Simulation summary

Sr2Co2Ge2N [C2/m] / r²SCAN / Co 3d electron count per atom (filled states) 7.7 / barycentre of the filled part of the Co 3d band referenced to the Fermi energy -2.58 eV / Ge 4s electron count per atom (filled states) 1.6 / barycentre of the filled part of the Ge 4s band referenced to the Fermi energy -8.79 eV / Ge 4p electron count per atom (filled states) 3.4 / barycentre of the filled part of the Ge 4p band referenced to the Fermi energy -2.65 eV
monoclinic K6Ge2O7 [P21/c] / r²SCAN / energy separation between the two highest valence bands 0.00 eV
orthorhombic SrFeGa4 [Pmma] / r²SCAN / bare plasma frequency ω_pl 2.64 eV / root mean square (RMS) electron velocity on the Fermi surface 3.70 ×10⁵ m/s / ρλ 29.5 ×10⁻¹⁶ Ω m² / minimum unscreened plasma frequency 1.79 eV / largest intraband plasma frequency 3.03 eV / ρ_0λ along the best axis 22.8 ×10⁻¹⁶ Ω m²
monoclinic NaEuP2O7 [P21/c] / r²SCAN / formation enthalpy -2.7 eV per atom
Na2UO4 [Pbca] / r2SCAN shifted to the HSE06 gap with spin–orbit coupling / direct optical absorption onset E_onset at 1 μm⁻¹ 3.76 eV / calculated offset of the absorption onset above the band gap 0.15 eV / direct optical absorption onset E_onset at 10 μm⁻¹ 4.58 eV / 589 nm absorption coefficient due to k-conserving transitions 0.00 per μm / maximum theoretical PV efficiency for a 0.5-micrometer-thick absorber (direct absorption only) 0.4 %
K2U2Se5 [Cmce] / r2SCAN+rVV10 / net magnetic moment μ 0.4 μB per atom
triclinic C13H12Br2N2OZn [P-1] / r2SCAN+rVV10 / shortest H–C bond length 1.08 angstrom / shortest N–C bond length 1.30 angstrom / shortest N–O bond length 1.30 angstrom / C–C nearest-neighbor distance 1.39 angstrom / shortest Zn–O bond length 2.00 angstrom / shortest Zn–Br bond length 2.32 angstrom
BaBiTe2F [P4/nmm] / r2SCAN+rVV10 shifted to the HSE06 gap / direct optical absorption onset E_onset at 10 μm⁻¹ 1.13 eV / maximum theoretical PV efficiency for a 0.5-micrometer-thick absorber (direct absorption only) 25.7 %